Computed values

rhombohedral Al2Li14Si3 (R-3m) by GGA-PBE => density 1.35 g/cm³, energy above competing phases 15 meV/atom, cohesive energy 2.48 eV/atom, states at Fermi level 0.16 per eV per atom
monoclinic cesium chromium trichloride (CsCrCl3) (C2/c) by r2SCAN meta-GGA => largest atomic moment 3.39 μB, magnetisation 0.00 T, lead of parallel spins over the best other order -47 meV per magnetic atom; vs experiment: CsCrCl3 (phase not stated): ordered moment 3.2 μB (for Cr, neutron diffraction)
ScFe2Si2 (Pbcm) by r2SCAN meta-GGA => shear modulus 114 GPa, Young's modulus 272 GPa
tetragonal TaYbO (P4/nmm) by GGA-PBE => density 13.20 g/cm³, energy above competing phases 68 meV/atom, cohesive energy 6.14 eV/atom, states at Fermi level 0.68 per eV per atom
trigonal GaInZnS4 (P3m1) by HSEsol => calculated band gap 0.8 eV
cubic PdMg2Li (Fm-3m) by GGA-PBE => formation energy -0.5 eV per atom
monoclinic Na2H3F5 (Cm) by HSE06 hybrid DFT => volume 12 Å³ per atom
monoclinic copper oxysulfate (Cu2O(SO4)) (C2/m) by r2SCAN meta-GGA => formation energy -1.1 eV per atom; vs experiment: formation enthalpy -223.8 kcal/mol (single crystal, 298 K)